First-principles data

r2SCAN+D3(BJ) run on TaNb₃VN₅ (space group P3m1), neutral missing Nb atom (site 1 of 3), 40 atoms per supercell, pure elements as reference finished: energy of formation = 4.17 eV
LDA run on SrMgPdSi2 (space group I-4m2), neutral Pd vacancy, 25-atom cell, from the pure elements (remark: doubtful: it includes the strain energy of another functional's geometry) finished: energy of formation = 2.18 eV